DFT results

Task: estimate the HSE06 result for ZrIn₂Al (100) (space group I4/mmm) (thickness t = 6.2 Å).
Answer: E_vac − EF 4.2 eV